{"compound": "gaseous LaH(NEtMe)2", "system": "name: bis(ethylmethylamido)hydridolanthanum", "method": "ωB97M-V//ωB97X-D3(BJ)", "La 6s character of the excess-electron orbital in the relaxed anion [%]": 40, "La 5d character of the excess-electron orbital in the relaxed anion [%]": 24, "excess-electron orbital weight outside the occupied free-atom shells (relaxed anion) [%]": 31, "root-mean-square radius of the excess electron's orbital at the optimized anion geometry [Å]": 3.1}
{"compound": "missing oxygen atom in amorphous In-Ga-Mg oxide with In, Ga and Mg in the atomic ratio 1:1:1", "system": "mean value over the sites", "method": "HSE06 (relaxed in HSE06) + transition-state theory with r2SCAN prefactors", "remark": "a learned potential made the glass; not checked against measurements", "log₁₀ Γ_v (Γ_v in s⁻¹), minimum-barrier vacancy hop, charge +2, T = 100 °C": 4.6, "log₁₀ Γ_v (Γ_v in s⁻¹), minimum-barrier vacancy hop, charge +2, T = 250 °C": 7.0, "log₁₀ Γ_v (Γ_v in s⁻¹), minimum-barrier vacancy hop, charge +2, T = 400 °C": 8.3}
{"compound": "amorphous In-Ga-Zn oxide (In:Ga:Zn = 2:1:1)", "system": "In atom (bonded to 7 O; to 6 O without the defect; 2.98 Å from the defect) at an O vacancy with one H 2.1 Å away (charge -1; as H on metal; the missing O was bonded to 2 Ga and 1 Zn; the metals nearest to the vacant site are Ga at 1.6 Å, Zn at 1.9 Å, Ga at 1.9 Å, Ga at 2.7 Å and Zn at 3.4 Å)", "method": "r2SCAN", "remark": "not checked against measurements; a learned potential made the glass; it may ionize in a larger cell; metals trap two of the electrons, and in HSE06 such forms are almost never as stable as charge +1; without the cell's charged background, about 0.2 eV higher per unit of positive charge; with the core hole its sign may differ", "initial-state ΔBE(In 1s) vs. the In mean in the defect-free film [eV]": 0.14, "In 1s binding energy shift in the initial-state approximation, relative to the same atom without the defect [eV]": 0.44}
{"compound": "protonolysis reaction SnHCl(g) + H₂(g) → SnH₂(g) + HCl(g)", "method": "ωB97M-V//ωB97X-D3(BJ)", "Eckart tunneling correction factor for the highest transition state at 100 °C": 1, "Eckart tunneling correction factor for the highest transition state at 200 °C": 1, "Eckart tunneling correction factor for the highest transition state at 300 °C": 1, "Eckart tunneling correction factor for the highest transition state at 400 °C": 1}
{"compound": "Si₂H₆* → SiH₃SiH₂* + H* on Rh(111) with 2.5 nm⁻² of preadsorbed N,N'-dimethylacetamidinate", "system": "1.57 nm² cell, Me-amd: N,N'-dimethylacetamidinate", "method": "rev-vdW-DF2", "remark": "the saddle has no imaginary mode on a rigid slab; the saddle is mainly another motion than the bond's breaking; further bonds break past the saddle", "r(Si···H) of the scissile bond in the transition structure [Å]": 1.50, "total net Bader charge of the adsorbed species in the TS geometry [e]": 0.00, "ZPE correction to the forward barrier [eV]": 0.00}
{"compound": "hydrogen-terminated germanium (111) surface with a single hydrogen atom on every outermost germanium atom", "system": "ordered monolayer of the alkyne C10H18 (Ge-H* + R-C≡CH → Ge-CH=CHR*, R = octyl), packing density 3.61 molecules/nm², 1 per supercell", "method": "BEEF-vdW on rev-vdW-DF2 geometries", "remark": "not checked against measurements", "average reaction energy per adsorbate (uncoated surface and gas as reference, negative = favourable) [eV]": -2.24}
{"compound": "amorphous In-Ga-Zn oxide (In:Ga:Zn = 5:1:6)", "system": "O atom (bonded to 2 In and 2 Zn; 3.33 Å from the defect) (the lower in coupling of 2 such) at an O vacancy (charge +2; the missing O was bonded to 2 In and 2 Zn; nearest metals In at 2.2 Å, Zn at 2.5 Å, Zn at 2.5 Å, Zn at 2.9 Å and Zn at 3.2 Å)", "method": "LAK on r2SCAN geometries", "remark": "such values missed their lab check; a learned potential made the glass; includes a lasting rearrangement of the glass", "¹⁷O quadrupolar coupling constant C_Q [MHz]": -2.27}
{"compound": "Si-N bond breaking by aqueous N(CH₃)₄⁺/OH⁻ etchant in the Si nitride model cluster Si(NH₂)F₂-NHSiH₃", "system": "3 additional explicit water molecules, 1 M preassociated etchant, associative pathway", "method": "ωB97M-V/SMD//B3LYP-D4", "remark": "this method missed its lab check", "electronic energy change on forming the reactant complex from the isolated reactants [kJ/mol]": -33.1, "electronic energy of INT1 (adduct) relative to the isolated reactants [kJ/mol]": -130.4, "electronic energy change from the isolated reactants to transition state 2 (hydrogen transfer) [kJ/mol]": -63.8, "relative electronic energy of the second intermediate (adduct, separated reactants set to zero) [kJ/mol]": -77.4, "electronic energy change from the separated reactants to the third transition state, in which the Si–N bond is cleaved and H is transferred [kJ/mol]": -71.3, "E_el(product complex) − E_el(separated reactants) [kJ/mol]": -155.0}
{"compound": "antipolar orthorhombic (Pbca) Hf0.75Zr0.25O2 with Si on 6.25% of the cation sites", "system": "stress-free, one quasi-random Hf23Zr7Si2O64 cell", "method": "LDA", "remark": "not checked against measurements", "shortest edge length of the pseudo-cubic unit cell [Å]": 4.942, "intermediate edge length of the pseudocubic cell [Å]": 5.002, "longest edge of the pseudocubic cell [Å]": 5.145}
{"compound": "S diffusion within the Σ5 symmetric tilt grain boundary with (310) boundary plane and [001] tilt axis in fcc Au", "method": "RPBE", "remark": "the same calculation in r2SCAN missed its lab check", "activation energy Q for diffusion parallel to [001], incl. any defect formation [eV]": 0.39}
{"compound": "PtAl2", "space_group": "Fm-3m", "system": "F migration by the interstitial mechanism, at the highest saddle for diffusion in three dimensions, F next to 3 Al", "method": "r2SCAN", "jump length λ of the fluorine atom [Å]": 1.85}
{"compound": "TiSi₂", "space_group": "#70", "system": "P interstitial defect, P on the Si site with the host atom pushed off it, p(PH₃) = p(H₂) = 1 bar, assuming no compound formation", "method": "r2SCAN+rVV10 on rescaled r2SCAN geometries", "remark": "not checked against measurements; the lowest interstitial has a host atom off its site, which may take a high barrier to reach; in the undisturbed crystal it would dissolve less, bind to vacancies more strongly and perhaps move faster", "log₁₀ solubility of P (P/host atomic ratio) at 100 °C": -22.8, "log₁₀ solubility of P (P/host atomic ratio) at 400 °C": -11.9, "log₁₀ solubility of P (P/host atomic ratio) at 800 °C": -6.8}
{"compound": "interstitial B at the coincidence interface of tetragonal WSi2(110) with Si-terminated 3C-SiC(111)", "system": "one solute atom per 0.71 nm², matched at 4:9 surface cells, rotated by 0.2°, SiC strained by -1.7% and -2.5%", "method": "r2SCAN", "remark": "not checked against measurements; an idealized interface, with no sites tried inside the SiC; includes a transfer of charge that parted faces wouldn't have", "free-surface segregation energy from an interstitial site in bulk WSi₂ (negative if bound), solute on the SiC fracture surface [eV]": -3.46}
{"compound": "Nb", "space_group": "Im-3m", "system": "Li migration by the interstitial mechanism", "method": "r2SCAN", "Bader charge on Li in the most stable configuration [e]": 0.76, "local magnetic moment on Li in the most stable configuration [μB]": 0, "ΔV_rel (ground state) [Å^3]": 15.0, "nearest lithium-niobium separation in the lowest-energy state [Å]": 2.16}
{"compound": "loss of one H atom from adsorbed BH₃ to the Mo(321) surface, leaving BH₂* and H*, at a chlorine precoverage of 7.2 atoms per nm²", "system": "1.11 nm² surface supercell", "method": "rev-vdW-DF2", "remark": "this method missed its lab check on clean surfaces' barriers; the layer rearranges into a higher form than its reference, and a lower one may exist; any barrier to entering the layer is left out", "saddle-point energy with respect to the gaseous reactant [eV]": -2.34}
{"compound": "initially bare W(110), after adsorbing 1.2 Br per nm²", "system": "0.85 nm² cell", "method": "r2SCAN+rVV10", "average Bader charge, before surface modification, on surface W atoms that receive 1 added Br [e]": -0.07, "q_W from Bader analysis, averaged over surface W with 1 bonded added Br, after modification [e]": 0.08, "initial mean bond distance to back-bonded W neighbours, intact bonds, for surface W that takes up 1 added Br [Å]": 2.717, "mean d(W–W) of intact back bonds, post-modification, surface W with 1 added Br [Å]": 2.740}
{"compound": "Ta substituting for Al at the Σ5 (310)[001] symmetric tilt grain boundary in CsCl-type IrAl", "system": "substituting on the most open Al site, one solute atom per 0.85 nm²", "method": "r2SCAN", "remark": "not checked against measurements", "E_seg vs. substitutional solute in bulk IrAl (E_seg < 0: segregation favored) [eV]": -1.69}
{"compound": "a-InGaO (In:Ga = 1:2)", "system": "H atom (neighbours Ga at 1.63 Å (which has 4 O), Ga at 1.95 Å (5 O); nearest O at 2.44 and 2.44 Å) at interstitial H (charge -1; as H on metal; nearest metals Ga at 1.6 Å, Ga at 2.0 Å, Ga at 2.9 Å, Ga at 3.0 Å and In at 3.1 Å)", "method": "LAK on r2SCAN geometries", "remark": "such values missed their lab check, which had only other elements; a learned potential made the glass; usually not the lowest form at this charge", "²H C_Q [MHz]": 0.070, "asymmetry parameter of the nuclear quadrupole interaction": 0.17}
{"compound": "HCO on the (0001) surface of ruthenium precovered with 5.9 CH₃ species per nm²", "system": "1.02 nm² surface supercell", "method": "optB88-vdW//rev-vdW-DF2", "remark": "the same calculation in rev-vdW-DF2 missed its lab check on clean surfaces; an adsorbed state may be short-lived", "E_f [CH₄(g)/H₂O(g)/H₂(g) reference] [eV]": 1.00, "adsorption energy relative to that on the clean surface (positive = destabilized) [eV]": -0.13}
{"compound": "In_Ni defect at a site 3.4 Å under the (100) surface of ferromagnetically ordered Ni", "method": "BEEF-vdW on rescaled rev-vdW-DF2 geometries", "remark": "the same calculation in rev-vdW-DF2 missed its lab check on pure metals", "substitution energy of In for Ni (In referenced to gas-phase InH₃ minus 3/2 H₂, Ni to ferromagnetic bulk Ni) [eV]": -1.72, "impurity segregation energy, E(this site) − E(same site type 5.2 Å deep) [eV]": 0.01}
{"compound": "dissociation step *Hf(NH₂)Br₃ → *HfBr₃ + *NH₂ on the (100) facet of HfN terminated by both Hf and N", "method": "RPBE//rev-vdW-DF2", "remark": "this method puts whole depositions too far uphill", "reaction energy relative to isolated adsorbed species, without coadsorbate interactions [eV]": 1.26}
{"compound": "the gas-phase ligand exchange SiCl(CH3)3 + GeH4 → SiH(CH3)3 + GeH3Cl", "method": "PBE0-D3(BJ)//ωB97X-D3(BJ)", "remark": "not checked against measurements", "singlet TS enthalpy relative to isolated reactants (T = 298 K) [kJ/mol]": 199.2}
{"compound": "ZrC", "space_group": "Fm-3m", "system": "Hf on Zr's site, rich limits set by the pure elements or spontaneous vacancies, ignoring other compounds", "method": "r2SCAN", "remark": "not checked against measurements", "defect formation energy of dissolved Hf, Zr-rich chemical potentials, bulk Hf reference [eV]": -1.11, "defect formation energy of dissolved Hf, C-rich chemical potentials, bulk Hf reference [eV]": -2.25}
{"compound": "InGaZnO4 (R3m) with W on 6.25% of the Ga sites (7.7×10²⁰ cm⁻³)", "system": "crystal with Ga and Zn in separate layers, periodic array of neutral dopants, at the undoped r2SCAN lattice, site symmetry 3m, no spin-orbit coupling", "method": "r2SCAN", "remark": "the same calculation in HSE06 missed its lab check; another form is close in energy, and other methods may prefer it", "Fermi level relative to the valence band maximum [eV]": 2.760, "increase in the optical absorption threshold energy [eV]": 1.016, "m*_opt (electrons) [m₀]": 0.398, "ω_p (unscreened) [eV]": 1.63}